First-principles data

crystal & space group & method & result \\
\hline
Zn$_{3}$PCl$_{3}$ & Pm & r²SCAN+rVV10 & average Bader volume of Zn 14.3 Å^3; average Bader volume of P 27.2 Å^3; average Bader volume of Cl 31.2 Å^3 \\
NbZrBi$_{3}$O$_{9}$ & P2$_{1}$ & r2SCAN meta-GGA & average Bader volume of Bi 18.7 Å^3; average Bader volume of Zr 10.4 Å^3; average Bader volume of Nb 9.4 Å^3; average Bader volume of O 13.8 Å^3 \\